Q: What does G₀W₀@r2SCAN give for NbW3 [Fm-3m]?
A: The inelastic lifetime τ of 2 eV electrons in the G0W0 approximation is 24.7 fs, the G₀W₀ IMFP for 2 eV electrons is 20.4 nm, the G₀W₀ IMFP for 5 eV electrons is 1.8 nm, the τh at 2 eV (G₀W₀) is 11.4 fs and the inelastic mean free path (IMFP) of 2 eV holes from G₀W₀ is 5.2 nm.

Q: What does G₀W₀@r2SCAN give for TaNi3Pt4 [I4/mmm]?
A: The inelastic lifetime τ of 2 eV electrons in the G0W0 approximation is 7.5 fs, the G₀W₀ IMFP for 2 eV electrons is 1.9 nm, the G₀W₀ IMFP for 5 eV electrons is 1.3 nm, the τh at 2 eV (G₀W₀) is 1.9 fs and the inelastic mean free path (IMFP) of 2 eV holes from G₀W₀ is 0.4 nm.

Task: estimate the G₀W₀@r2SCAN result for MgRhP [P213].
Answer: inelastic lifetime τ of 2 eV electrons in the G0W0 approximation 6.9 fs, G₀W₀ IMFP for 2 eV electrons 2.4 nm, G₀W₀ IMFP for 5 eV electrons 1.0 nm, τh at 2 eV (G₀W₀) 5.8 fs and inelastic mean free path (IMFP) of 2 eV holes from G₀W₀ 0.9 nm

Task: estimate the G₀W₀@r2SCAN result for cubic Laves phase SrPt2.
Answer: inelastic lifetime τ of 2 eV electrons in the G0W0 approximation 6.5 fs, G₀W₀ IMFP for 2 eV electrons 3.5 nm, G₀W₀ IMFP for 5 eV electrons 1.3 nm, τh at 2 eV (G₀W₀) 7.0 fs and inelastic mean free path (IMFP) of 2 eV holes from G₀W₀ 1.9 nm

Task: estimate the G₀W₀@r2SCAN result for Sc4ON3 [Cmmm].
Answer: inelastic lifetime τ of 2 eV electrons in the G0W0 approximation 4.5 fs, G₀W₀ IMFP for 2 eV electrons 2.55 nm, G₀W₀ IMFP for 5 eV electrons 0.7 nm, τh at 2 eV (G₀W₀) 28.1 fs and inelastic mean free path (IMFP) of 2 eV holes from G₀W₀ 11.3 nm

Q: What does G₀W₀@r2SCAN give for Ti3Bi2 [R-3m]?
A: The inelastic lifetime τ of 2 eV electrons in the G0W0 approximation is 3.8 fs, the G₀W₀ IMFP for 2 eV electrons is 0.4 nm, the G₀W₀ IMFP for 5 eV electrons is 0.4 nm, the τh at 2 eV (G₀W₀) is 4.1 fs and the inelastic mean free path (IMFP) of 2 eV holes from G₀W₀ is 1.1 nm.

Q: What does G₀W₀@r2SCAN give for Pd2SbTe [P-6m2]?
A: The inelastic lifetime τ of 2 eV electrons in the G0W0 approximation is 6.1 fs, the G₀W₀ IMFP for 2 eV electrons is 4.1 nm, the G₀W₀ IMFP for 5 eV electrons is 2.2 nm, the τh at 2 eV (G₀W₀) is 8.5 fs and the inelastic mean free path (IMFP) of 2 eV holes from G₀W₀ is 3.6 nm.

Task: estimate the G₀W₀@r2SCAN result for YZrSn [P4/nmm].
Answer: inelastic lifetime τ of 2 eV electrons in the G0W0 approximation 4.4 fs, G₀W₀ IMFP for 2 eV electrons 1.7 nm, G₀W₀ IMFP for 5 eV electrons 0.5 nm, τh at 2 eV (G₀W₀) 4.8 fs and inelastic mean free path (IMFP) of 2 eV holes from G₀W₀ 1.0 nm

Q: What does G₀W₀@r2SCAN give for Pd2In3 [P-3m1]?
A: The inelastic lifetime τ of 2 eV electrons in the G0W0 approximation is 13.1 fs, the G₀W₀ IMFP for 2 eV electrons is 11.8 nm, the G₀W₀ IMFP for 5 eV electrons is 4.0 nm, the τh at 2 eV (G₀W₀) is 13.3 fs and the inelastic mean free path (IMFP) of 2 eV holes from G₀W₀ is 6.6 nm.

Q: What does G₀W₀@r2SCAN give for Pd4Ge [P-1]?
A: The inelastic lifetime τ of 2 eV electrons in the G0W0 approximation is 8.7 fs, the G₀W₀ IMFP for 2 eV electrons is 6.5 nm, the G₀W₀ IMFP for 5 eV electrons is 1.6 nm, the τh at 2 eV (G₀W₀) is 3.2 fs and the inelastic mean free path (IMFP) of 2 eV holes from G₀W₀ is 0.5 nm.

Task: estimate the G₀W₀@r2SCAN result for thiospinel Ni2CoS4 [Fd-3m].
Answer: inelastic lifetime τ of 2 eV electrons in the G0W0 approximation 2.5 fs, G₀W₀ IMFP for 2 eV electrons 0.5 nm, G₀W₀ IMFP for 5 eV electrons 1.71 nm, τh at 2 eV (G₀W₀) 4.4 fs and inelastic mean free path (IMFP) of 2 eV holes from G₀W₀ 0.4 nm

Q: What does G₀W₀@r2SCAN give for Sc2HfSe4 [Cmmm]?
A: The inelastic lifetime τ of 2 eV electrons in the G0W0 approximation is 1.9 fs, the G₀W₀ IMFP for 2 eV electrons is 0.4 nm, the G₀W₀ IMFP for 5 eV electrons is 0.7 nm, the τh at 2 eV (G₀W₀) is 24.1 fs and the inelastic mean free path (IMFP) of 2 eV holes from G₀W₀ is 7.4 nm.